Simulation summary

With r2SCAN+rVV10, we obtain for the reaction Si-CH3 + HBr → Si-Br + CH4 of one molecule with one Si-CH3 bond in porous organosilicate glass (SiCOH) with a CH3:Si ratio of 2:3 (Si₂₇C₁₈O₄₅H₅₄ model) (product configuration for scission of one 1.84 Å bond selected as typical, originally with 3 O and 1 C on the attacked Si and 3 H and 1 Si on the outgoing C, whose other bonds lay at 110°, 111° and 112° to it) (remark: the glass is a bond-switching model) a distance from the attacked Si to the molecule's Br of 2.21 Å.